| formula | functional | result |
|---|---|---|
| (20-23) Ru GB with O solute in interstitial void 3 | PET-MAD (a learned potential) | per-defect segregation energy -0.65 eV; excess volume per unit area 0.490 Å |
| Σ3(112) GB in W with Si segregated to the large-volume substitutional site | r2SCAN (on a learned potential's structure, grain ang: 18, mesh ang: 48, relaxed ang: 12) | per-defect segregation energy -0.35 eV |
| Σ13(510) grain boundary in W with S at both interstitial site 3 and the tight substitutional site, in a 2-fold supercell | PET-MAD (a learned potential, grain ang: 18, relaxed ang: 13) | per-defect segregation energy -2.00 eV; grain boundary formation energy 0.95 J m⁻²; excess volume per unit area 0.769 Å |
| (10-15) Ru GB with S solute in interstitial void 2 | r2SCAN (on a learned potential's structure, grain ang: 19, mesh ang: 50, relaxed ang: 10) | per-defect segregation energy -1.92 eV |